Computed values

Within r2SCAN, a Bi dopant on an In site in Al3 In1 P4 (space group P$\bar{4}$3m) (an ordered alloy) is found to have a distance from the Bi atom to its nearest neighbour, P (charge +1) of 2.68 Å, a displacement of the Bi atom from the lattice site (charge +1) of 0.01 Å, a distance from the Bi atom to its nearest neighbour, P (charge 0) of 2.73 Å and a displacement of the Bi atom from the lattice site (charge 0) of 0.01 Å.